Calculated properties

compound; symmetry; method; formation energy [eV per atom]; observed
monoclinic Ca2AlSbO6; P2_1/c, monoclinic; r2SCAN+rVV10; -2.87; -
trigonal Sn2GeO6; P321, trigonal; HSE; -1.68; -
trigonal BaZr2Si8N14; P3m1, trigonal; r²SCAN; -1.36; -
Na5Y4Si4O17; I-4; r²SCAN; -3.07; -
Ba2Ir9Al9; P4/nmm; r²SCAN; -0.91; -
BiCu23GaAs6PS32; Cm; r2SCANh; -0.32; -
tetragonal Mg2IrB2; P4/mbm, tetragonal; r²SCAN; -0.19; -
monoclinic LiVMoO6; C2/m, monoclinic; r2SCAN+rVV10; -2.30; -
hexagonal Rb12Na5MoBi6; P-62m, hexagonal; r2SCAN+rVV10; -0.34; -
hexagonal LuPdIn; P-62m, hexagonal; r²SCAN; -0.86; -
monoclinic BiSiAsO5; Cc, monoclinic; r²SCAN; -1.91; -
tetragonal K3W2Si2N8; P-4, tetragonal; r²SCAN; -0.77; -
monoclinic Pb3TiO5; P2_1, monoclinic; HSE; -1.77; -
rhombohedral ThCd3P2Se2; R3m, rhombohedral; r2SCAN+rVV10; -0.80; -
tetragonal BaMn3Co8Sn3As2; P4/mmm, tetragonal; r²SCAN; -0.27; -
monoclinic GaAsO4; P2_1/c, monoclinic; r2SCAN+rVV10; -1.71; GaAsO4 (P3121): formation enthalpy = -240.6 kcal/mol (298 K)
hexagonal SrPtO3; P6_3cm, hexagonal; r²SCAN; -1.71; -
ZnAlBO4; Pnma; HSE; -2.48; -
hexagonal KW3Te3; P6_3/m, hexagonal; r2SCAN+rVV10; -0.38; -
cubic Co21Ge2B6; Fm-3m, cubic; r²SCAN; -0.11; -
2H-WSe2; -; r2SCAN+rVV10; -0.61; formation enthalpy = -185.3 kJ/mol (298 K)
Fe2SiO4; Pnma; r2SCAN+U; -2.20; formation enthalpy = -1438 kJ/mol, or -2.129 eV/atom (fayalite, 298.15 K)
WZ InP; -; r2SCAN+rVV10; -0.34; InP (F-43m): formation enthalpy = -88.7 kJ/mol (298 K)
Mg14SnTe16; Cm; r2SCAN+rVV10; -0.91; -
triclinic Co2Sb3As; P-1, triclinic; r²SCAN; -0.13; -
Ni18Rh2O21; C2/m; r2SCAN+U; -1.17; -
cubic LiMg3Pd8Sn4; Pm-3m, cubic; r²SCAN; -0.66; -
Nb2VS4; P21/m; r²SCAN; -1.29; -
rhombohedral Co2SeS3; R-3, rhombohedral; r²SCAN; -0.40; -
orthorhombic RbCuHfS3; Cmcm, orthorhombic; r²SCAN; -1.48; -
monoclinic BiSbO2S; P2_1, monoclinic; r²SCAN; -1.05; -
rhombohedral Y2Te3; R-3m, rhombohedral; vdW-DF3-opt2; -1.39; -